Q: What does GGA-PBEsol give for GaAl3BP5 (space group R3m) (+1% biaxial strain in the (0001) plane)?
A: The calculated band gap is 0.83 eV.

Q: What does SCAN give for WRuPtPd (space group Pmmm)?
A: The calculated band gap is 0.00 eV.

Task: estimate the DD-r²SCANH result for MgNbVO2F8 (space group Cm).
Answer: calculated band gap 7.80 eV

Task: estimate the r²SCAN result for Ta2Nb2CN (space group P3m1) ((0001) in-plane biaxial strain of +1%).
Answer: calculated band gap 0.00 eV